formula & symmetry & system & theory & remark & result \\
\hline
CsRbLi$_3$Br$_5$ & Cm & - & HSE06 hybrid DFT & without LO-TO splitting & highest optical phonon frequency at Γ 340 cm-1 \\
AlB$_2$P$_3$ & P3m1 & uniaxial [0001] strain of -1.5% & HSEsol & - & calculated minimum vertical band gap 2.343 eV \\
InGa$_2$Al$_3$Sb$_6$ & P3m1 & - & PET-OMat-S (machine-learned potential) & - & elastic stiffness c44 21.00 GPa; ν$_{VRH}$ 0.260; Vickers hardness predicted by an empirical model 3.712 GPa; speed of sound (longitudinal, polycrystalline) 4.004 km s⁻¹; polycrystalline shear wave velocity 2.281 km s⁻¹; elastic Debye temperature θ$_D$ 239.7 K \\
CsZnAs & P4/nmm & - & DFT (PBEsol) & without LO-TO splitting & highest optical phonon frequency at Γ 202 cm-1 \\